Formula  Symmetry  Case  Functional  Density of states within about 0.4 eV of the Fermi level [states/eV per atom]
Ta$_{11}$Nb  #12  neutral Ta vacancy defect (Vac$_\text{Ta}$) (site 3 of 5), 36-atom supercell  DFT-HSE06  1.041
Pd$_9$AgSn$_2$  #123  -  DFT-r2SCAN  0.713